Computed values

* 4H-carborundum, complex of a vanadium atom occupying a silicon lattice site and carbon on the silicon site, 4H polytype, charge 0, C1 symmetry, local vibrational mode: the 2nd highest of 6, in a phonon gap: RPBE at r2SCAN's lattice (remark: its lab check passed, but had no case like this) harmonic vibrational frequency (96-site supercell, single k-point) 697 cm^-1
* Pca2_1 ZrO2 (011) slab in vacuum (8 cation layers), polar axis c, with 1 × (O replaced by NH) on each face per 38 Å² cell: r2SCAN+rVV10 (remark: not checked against measurements; includes the effect of the field from its faces' net charge; it may have no barrier to the lower form; only metastable) area-normalized excess energy ΔE/2A (average of both faces, relative to the crystal and free NH3 and H2O at 0 K) 2.405 J m-2, formation energy relative to bulk monoclinic P21/c and gas-phase NH3 and H2O at 0 K 744.7 meV per cation, ΔE above the lowest-energy configuration found for the same film 96 meV per cation
* TiO2(001) (anatase, hydroxylated, terminal OH at 4.7 nm⁻²), C atom (in CH3O; bonded to 3 H and O) of the adsorbed product of the step OH* + MeOH → OMe* + H2O, coverage 0.78 per nm²: PBEsol ΔSCF on r2SCAN+rVV10 geometries (remark: the real surface's full reconstruction is left out; the product may have lower forms) BE(C 1s) relative to E_vac of the surface prior to adsorption (single-line experimental calibration) 291.57 eV
* the reaction Rh(EtCp)(chd)* + O* → Rh(chd)* + cyclo[C(CH2CH3)CH(O)CHCHCH]* on Rh(100), chd: 1,3-cyclohexadiene: RPBE//rev-vdW-DF2 (remark: the path may rise further; only an estimate, as no saddle converged) E_TS − E_IS, with the reactants adsorbed separately as the initial state 0.43 eV
* gas-phase protonolysis CpRh(cod) + PH3 → Rh(PH2)(cod) + CpH, cod: 1,5-cyclooctadiene: transition-state theory with Eckart tunneling on r2SCAN-D4//ωB97X-D3(BJ) (remark: the same calculation in ωB97M-V missed its lab check on rates) log₁₀ of the rate coefficient in cm³ molecule⁻¹ s⁻¹ at 100 °C in the high-pressure limit -27.3, log₁₀ of the rate coefficient in cm³ molecule⁻¹ s⁻¹ at 200 °C in the high-pressure limit -23.8, log₁₀ of the rate coefficient in cm³ molecule⁻¹ s⁻¹ at 300 °C in the high-pressure limit -22.0, log₁₀ of the rate coefficient in cm³ molecule⁻¹ s⁻¹ at 400 °C in the high-pressure limit -20.7
* α-aluminum(III) oxide, As_O, neutral, 1 unpaired electron, 1e20 defects/cm³: HSE06 (partly with r2SCAN force constants) + T-matrix and Boltzmann transport (remark: the same calculation in r2SCAN missed its lab check; leaves out scattering by the defect's spin or reorientation) average phonon-defect scattering rate at 2 THz due to force-constant changes only 2.6 ns⁻¹, average phonon-defect scattering rate at 3 THz due to force-constant changes only 19 ns⁻¹, average phonon-defect scattering rate at 4 THz due to force-constant changes only 160 ns⁻¹, average phonon-defect scattering rate at 6 THz due to force-constant changes only 230 ns⁻¹, average phonon-defect scattering rate at 8 THz due to force-constant changes only 190 ns⁻¹, average phonon-defect scattering rate at 12 THz due to force-constant changes only 220 ns⁻¹
* amorphous indium gallium zinc oxide with an atomic ratio of In:Ga:Zn = 2:1:3, O atom (bonded to 1 In and 3 Zn; 2.93 Å from the defect) at an O vacancy with one H 2.6 Å away (charge -1; as H on metal; the missing O was bonded to 3 In and 1 Zn; the metals nearest to the vacant site are In at 1.8 Å, Zn at 2.3 Å, In at 2.3 Å, In at 2.6 Å and Zn at 2.8 Å): LAK on r2SCAN geometries (remark: such values missed their lab check; a learned potential made the glass; it may ionize in a larger cell; metals trap two of the electrons, and in HSE06 such forms are almost never as stable as charge +1; the sign means little, as η is near 1) ¹⁷O quadrupole coupling constant (C_Q) 2.13 MHz
* the reaction chd* → cyclo[CH2CHCHCHCHCH]* + H* on Ru(0001) precovered with 11.8 F per nm², 1.02 nm² cell, chd: 1,3-cyclohexadiene: harmonic transition-state theory on r2SCAN+rVV10//rev-vdW-DF2 (remark: the same calculation in rev-vdW-DF2 missed its lab check on clean surfaces' barriers; includes a transfer of charge that depends on the cell, and is probably overstated; the barrier may be too low, as DFT didn't follow the whole path; may be too fast, as any rise to the separated fragments isn't counted) log10 of the forward rate constant in s⁻¹ at 200 °C 6.0, log10 of the forward rate constant in s⁻¹ at 300 °C 7.0, log10 of the forward rate constant in s⁻¹ at 400 °C 7.8
* adsorbate-free Mo (110) facet, N atom (bonded to 2 C and Ta, and to Mo of the surface; one of 3 alike) of intact adsorbed Ta(NMe2)5, coverage 0.89 per nm²: r2SCAN ΔSCF on r2SCAN+rVV10 geometries (remark: not checked against measurements; partly dissociated, with a bond stretched by over 18%; at best metastable, as a reacted form is lower) core-level N 1s binding-energy shift (relative to N bonded to 2 C and Ta in gaseous Ta(NMe2)5, a mean over 5 such atoms, after adding the adsorbate-free surface's work function) 0.30 eV, initial-state part of the N 1s shift (relative to N bonded to 2 C and Ta in gaseous Ta(NMe2)5, a mean over 5 such atoms, after adding the adsorbate-free surface's work function) 2.40 eV, final-state (screening) part of the N 1s shift (relative to N bonded to 2 C and Ta in gaseous Ta(NMe2)5, a mean over 5 such atoms, after adding the adsorbate-free surface's work function) -2.10 eV
* Sr adatom on a free-standing 1H-MoS2 monolayer with two neighbouring V_S2 column vacancies, top and bottom S missing in each: r2SCAN+rVV10 (remark: not checked against measurements; assumes that the spin changes freely; a lower state that displaces an atom of the sheet isn't counted) barrier to cross the sheet from its most stable binding site 4.73 eV
* In_W defect in a free-standing 2H-WS2 monolayer: rev-vdW-DF2 (remark: such values missed their lab check) (-/0) level's depth below the conduction band minimum 0.87 eV
* amorphous In-Ga-Zn oxide (In:Ga:Zn = 5:1:6), O atom (bonded to 1 In, 1 Ga and 2 Zn; 2.51 Å from the defect) at an O vacancy holding one H (charge -1; as H on metal; the missing O was bonded to 2 In and 2 Zn; nearest metals Zn at 1.8 Å, In at 1.9 Å, In at 1.9 Å, Zn at 2.5 Å and Zn at 3.1 Å): HSE06 on r2SCAN geometries (remark: such values missed their lab check; a learned potential made the glass; the structure isn't a minimum in HSE06; metals trap two of the electrons, and in HSE06 such forms are almost never as stable as charge +1) ¹⁷O quadrupole coupling constant (C_Q) -2.38 MHz
* tetragonal strontium titanium trioxide, V_Ti-La_Sr associate, charge -3: r²SCAN 3-atom average of the O net atomic charge (Bader) at 1.7 Å from the defect center -1.22 e, Bader effective charge of an individual O atom at a distance of 3.1 Å from the defect center -1.33 e, average Bader charge of 2 O atoms 3.2 Å from the defect center (lower-valued of 2 types at that distance) -1.33 e, average Bader charge of 3 O atoms 3.2 Å from the defect center (higher-valued of 2 types at that distance) -1.22 e, 2-atom average of the Ti net atomic charge (Bader) at 3.3 Å from the defect center 2.25 e, Bader effective charge of an individual O atom at a distance of 3.4 Å from the defect center -1.33 e
* ferroelectric orthorhombic hafnium(IV) oxide, V_O-La_Hf associate, in its lowest form at each charge: r²SCAN (remark: not checked against measurements) lowest principal elastic dipole moment at charge +1 and E_F = E_v (positive sign: defect expands the lattice) 7.8 eV, intermediate principal double-force moment of the defect (elastic dipole, positive = expansive), charge +1, Fermi level at the top of the valence band 12.5 eV, largest elastic dipole eigenvalue at charge +1, Fermi energy at the valence-band maximum (positive if the lattice expands) 14.0 eV
* SiH2Cl2* dissociation into SiHCl2* and H* on Si-terminated Mo3Si(110) with 8.9 preadsorbed Cl atoms per nm², 1.35 nm² cell: optB88-vdW//rev-vdW-DF2 (remark: the same calculation in rev-vdW-DF2 missed its lab check on clean surfaces' barriers; the barrier may be too low, as DFT didn't follow the whole path; it binds differently on the clean surface) TS energy shift, covered minus clean surface, gas-referenced 2.98 eV
* gallium monoarsenide, Au_Ga, charge 0, spin 1, about C3v symmetry, nucleus: Ga with 4 As at 2.45 to 2.47 Å, 3.99 Å from the atom with the most spin, mean of 6 alike: r2SCAN on HSE06 geometries (remark: the ground state is unsure; sensitive to the k-mesh) spin-up minus spin-down electron count in the atom's Voronoi cell 0.017 electrons
* the reaction CH2CH* → C2H2* + H* on Al-terminated Ni2Al3(10-11): r2SCAN+rVV10//rev-vdW-DF2 (remark: the same calculation in rev-vdW-DF2 missed its lab check) activation energy (E_a) relative to the adsorbed reactant state 0.70 eV
* niobium disilicide [P6222], suspended (10-11)-oriented film, 1.13 nm in thickness,, 29 atomic layers, both faces Si-terminated and cut 0.67 Å above the next Si layer, 300 K, current along [1-210]: RPBE on rescaled r2SCAN geometries (remark: not checked against measurements; partly reconstructed from the ideal cut) ballistic electrical conductance per unit width with a rigid -0.2 eV shift of the Fermi level 2.36 G₀/nm, ballistic electrical conductance per unit width with a rigid -0.1 eV shift of the Fermi level 2.06 G₀/nm, ballistic electrical conductance per unit width with a rigid +0.1 eV shift of the Fermi level 2.75 G₀/nm, ballistic electrical conductance per unit width with a rigid +0.2 eV shift of the Fermi level 2.78 G₀/nm
* bare InAs(110), reaction P (adatom) + As (top layer) → P (top layer) + As (adatom) (incorporation of an adatom), 1.57 nm² cell: RPBE//r2SCAN+rVV10 (remark: not checked against measurements) incorporation energy ΔE (exothermic negative) -0.04 eV
* V_N near the SiO2/Al0.25Ga0.75N interface on the polar faces of Al0.25Ga0.75N, 3.9 Å into the Al0.25Ga0.75N from interface 1, the metal face, (0001), of Al0.25Ga0.75N against SiO2, at a site bonded to 2 Al + 2 Ga: HSE06 (remark: one site in one model; this method missed its lab check) one third of the trace of the 69Ga hyperfine tensor A, atom with the most spin, charge state +2 111.7 MHz
* the aqueous cleavage of the Si-O bond of SiF3-OGe(OH)3 (a cluster model of SiGe's oxide) by H3PO4, 3 further explicit waters, etchant at 1 mol/L, associative path: LC-ωPBE-D3(BJ)/SMD//B3LYP-D4 (remark: this method missed its lab check) largest free energy barrier at 25 °C measured from the reactants or any preceding minimum 40.6 kJ/mol, base-10 logarithm of the per-bond Eyring rate in s⁻¹ at 25 °C and an etchant concentration of 1 mol L⁻¹ 5.7
* elemental silicon, Se_Si-N_Si associate, in its lowest form at each charge: HSE06 (+1/0) charge transition level above the VBM at -1.5% hydrostatic volume change 1.046 eV, (+1/0) charge transition level above the VBM at +1.5% hydrostatic volume change 1.077 eV, defect level E(+1/0) − E_v in the most stable orientation, uniaxially stressed along [110] to -1% strain 0.990 eV, defect level E(+1/0) − E_v in the most stable orientation, uniaxially stressed along [110] to +1% strain 1.046 eV
* reaction Ni(Me-amd)2* → Ni(CH3NC(CH3)NCH2)(Me-amd)* + H* on Ni/Si-terminated NiSi(111) precovered with 3.9 I per nm², 1.54 nm² cell, Me-amd: N,N'-dimethylacetamidinate: rev-vdW-DF2 (remark: this method missed its lab check on clean surfaces' barriers; the surface itself rearranges; the layer rearranges into a higher form than its reference, and a lower one may exist; an adsorbed state may be short-lived; it may split as it lands; the barrier may be far too high, as the path may not begin at the reactant's lowest pose) activation energy (E_a) relative to the adsorbed reactant state 1.29 eV
* gas-phase dissociation TeCl(NHtBu) → Te(NHtBu) + Cl: ωB97M-V//ωB97X-D3(BJ) (remark: not checked against measurements) energy required to break the bond at T = 0 K 2.76 eV